Calculated properties

LDA gives rhombohedral BaCuAl2 (space group R-3m) (on the lattice of BaPtAl2) a D(E) averaged from about 0.2 eV below to about 0.2 eV above EF of 0.800 states/eV per atom and a mean Fermi speed of 4.024 10⁵ m/s.
PBEsol predicts that tetragonal PdIn6 (space group P4/mmm) has a D(E) averaged from about 0.2 eV below to about 0.2 eV above EF of 0.457 states/eV per atom.
LDA gives rhombohedral BaCu2Al (space group R-3m) a D(E) averaged from about 0.2 eV below to about 0.2 eV above EF of 0.527 states/eV per atom and a mean Fermi speed of 5.520 10⁵ m/s.
HSEsol predicts that orthorhombic AlRuGa (space group Cmcm) (on the lattice of MgRuGa) (remark: doubtful: the average over energy may be far from the value at the Fermi level itself, and can even change the other way) has a D(E) averaged from about 0.2 eV below to about 0.2 eV above EF of 0.112 states/eV per atom.